DFT results

Al4NiCo2Ir (Pmmm), ε_biax = -2.25% in the (001) plane, all other strains zero
functional: GGA-PBE
DOS near EF (about ±0.2 eV): 0.437 states/eV per atom
spin polarization around the Fermi energy: 12.63 %
largest local magnetic moment (spin contribution): 0.249 Bohr magnetons

InAuTe2 (P3m1)
functional: r²SCAN
DOS near EF (about ±0.2 eV): 0.194 states/eV per atom

ZnMgGe2O6 (R3), uniaxially strained by -2.4% along [11-20]
functional: LDA
effective mass of electrons: 0.28 m_0

GaB5N5P (P3m1)
functional: r2SCAN+rVV10
cell parameter a: 2.606 Å
c-axis lattice parameter: 18.89 Å
density: 3.359 g/cm^3
mean nearest-neighbour distance: 1.625 Å

Sn4S2TeSe (Pm), +2.4% (001) biaxial strain
functional: rVV10
direction-averaged hole mass mh (harmonic mean): 1.005 m_0
total energy per atom referenced to zero strain: 6.170 meV atom⁻¹
average in-plane stress (tensile positive): 1.313 GPa

Mn2P (P-62m), in the ferromagnetic phase
functional: GGA-PBEsol
remark: doubtful: it includes the strain energy of another functional's geometry
formation enthalpy: -0.58 eV per atom

Ni3Pt (Pmmm), uniaxially strained by +2.4% along [010]
functional: WC
mean atomic volume: 11.9 Å3/atom

Sn2STe (P4/mmm), cell parameters taken from Ge2STe
functional: optB88-vdW
DOS near EF (about ±0.2 eV): 0.098 states/eV per atom

Ti2LaNaO6 (P4/mmm), +1% (110) biaxial strain
functional: r²SCAN
cell parameter a: 3.872 Å
c-axis lattice parameter: 7.905 Å
density: 4.956 g/cm^3
mean nearest-neighbour distance: 2.092 Å
shortest bond length from Na to its first coordination sphere: 2.714 Å
maximum first-shell bond length around sodium: 2.861 Å

Cu2Ir (I4/mmm)
functional: r²SCAN
DOS near EF (about ±0.2 eV): 0.820 states/eV per atom
mean magnitude of the group velocity on the Fermi surface: 3.978 10⁵ m/s

Cu3TeS3Cl (R3m), +1% biaxial strain in the (11-20) plane, other dimensions held
functional: GGA-PBE
lowest zone-centre optic mode frequency (negative when imaginary): 53.76 cm-1

MoWTe4, two-dimensional (2D) nanosheet
functional: GGA-PBEsol
mean nearest-neighbour distance: 2.702 Å
thickness between the outermost atoms: 3.612 Å
cell parameter a: 3.487 Å
b-axis lattice constant: 6.039 Å
average of the 3 shortest interatomic distances from the Te site: 2.704 Å

Al2Nb3TiC2 (P3m1), +2.4% (0001) biaxial strain
functional: PET-MAD-S 1.6 (machine-learned potential)
total energy per atom referenced to zero strain: 14.76 meV atom⁻¹
average in-plane stress (tensile positive): 6.606 GPa

BiSbSe3, two-dimensional (2D) nanosheet
functional: PBE0@PBE
calculated minimum direct band gap: 1.880 eV

Mo2S3Te (P3m1), ε = +1% along [11-20], all other strain components zero
functional: LDA
total energy per atom referenced to zero strain: 1.252 meV atom⁻¹
uniaxial stress (tension positive): 2.110 GPa

BiSbTe3, two-dimensional (2D) nanosheet
functional: HSE
remark: doubtful
E_vac − E_CBM: 4.24 eV